crystal  symmetry  system  functional  remark  result
Ba3TaTi2O9  P4/mmm  uniaxial [110] strain of +2%  GGA-PBE  doubtful  maximum local spin moment 0.236 μB
HfTi2VO8  Pmmm  -  GGA-PBE  -  maximum local spin moment 0.829 μB
SrCaRu2O6  I-42m  +3% uniaxial strain along [110]  HSE06+D3(BJ)-ATM  -  maximum local spin moment 1.091 μB
Cr3MnSe4  P2/m  -  HSE  -  maximum local spin moment 4.306 μB
Rb2MnNiF6  R3m  -  PBE+U  -  maximum local spin moment 4.660 μB
Ca2MnO3F  P4/nmm  -  PBE+U  -  maximum local spin moment 3.780 μB
Hf3Ti6Cr4Ni  P63/mmc  -  GGA-PBE  -  maximum local spin moment 0.000 μB
CaV2Al2O7  C2/c  -  PBE+U  -  maximum local spin moment 1.880 μB
DyGaO3  R3c  -  GGA-PBE  -  maximum local spin moment 4.833 μB
Pd3Ni4  R-3m  AFM, alternating (11-20) planes  GGA-PBEsol  -  maximum local spin moment 0.231 μB; relative energy E_rel (FM-initialized state taken as zero) 71.83 meV per Ni atom
Eu5Re3Zn2  I213  -  PBE+U  -  maximum local spin moment 6.680 μB
Mn2HgTe3  I-4m2  AFM, alternating (100) planes  GGA-PBEsol  -  maximum local spin moment 4.104 μB; E − E_FM (FM-initialized reference) -110.2 meV per Mn atom